Simulation summary

Y2NiRuO6 (P21/c), at 300 K by r²SCAN+U -> lattice thermal conductivity along the a axis within a single 100 nm grain 3.9 W m-1 K-1, b-axis lattice thermal conductivity of a single 100 nm grain 4.5 W m-1 K-1, intragranular κ_lat along the c axis (grain size 100 nm) 4.3 W m-1 K-1